Simulation summary

Q: What does r2SCAN give for Ba3TiN3 [P63/m]?
A: The formation energy is -1.0 eV per atom.

Q: What does r2SCAN give for LiFeRhSn [F-43m]?
A: The formation energy is -0.3 eV per atom.

Q: What does r2SCAN give for ZnSb2O6 [P42/mnm, no. 136]?
A: The formation energy is -1.6 eV per atom.

Q: What does HSE06 give for AlTaSiO6 [I41md, no. 109]?
A: The formation energy is -2.9 eV per atom.

Task: estimate the r2SCAN+U result for TiV2O6 [Fdd2].
Answer: formation energy -2.7 eV per atom

Task: estimate the r2SCAN result for Sr3SnO4 [I-43m].
Answer: formation energy -2.6 eV per atom

Task: estimate the r2SCAN result for ZnInHfN3 [Pm].
Answer: formation energy -0.8 eV per atom

Task: estimate the r2SCAN+rVV10 result for CuSn2O3 [P21/c].
Answer: formation energy -1.4 eV per atom